Simulation summary

crystal, symmetry, system, method, result
alpha-sodium disulfide, -, "ε_[11-20] = +2%, uniaxial", GGA-PBEsol, average lateral strain -0.479 %
NbMnB2, Amm2, -, PET-OMat-S (machine-learned potential), enthalpy of formation -0.54 eV per atom
oxygen-deficient perovskite Ca2Mn2O5, -, -, PBE+U, volume 12.1 Å3/atom
wurtzite CdS, P63mc, -, MACE-MPA-0+D3(BJ) (machine-learned potential), lowest ω_opt(Γ) (< 0 if imaginary) 32.58 1/cm